Computed values

crystal & system & method & remark & isotropic ¹⁷O hyperfine constant a$_{iso}$ [MHz] & ¹⁷O hyperfine principal value (smallest in magnitude) [MHz] & principal ¹⁷O hyperfine coupling constant of intermediate magnitude [MHz] & principal ¹⁷O hyperfine coupling constant of largest magnitude [MHz] \\
\hline
a-InGaZnO$_4$ model prepared by cooling at 270 K/ps & O atom (neighbours Ga at 1.91 Å (which has 3 O), Zn at 1.99 Å (4 O), Zn at 2.06 Å (5 O), Zn at 2.12 Å (5 O); 2.01 Å from the defect) at an O vacancy (charge +1; the missing O was bonded to 2 In and 1 Ga; nearest metals Ga at 1.3 Å, In at 2.3 Å, In at 3.0 Å, Zn at 3.1 Å and Zn at 3.6 Å) & DFT (r2SCAN) & not checked against measurements; a learned potential made the glass; it may ionize in a larger cell; this form is never the stable one in HSE06 & -71.0 & -58.0 & -59.0 & -95.0 \\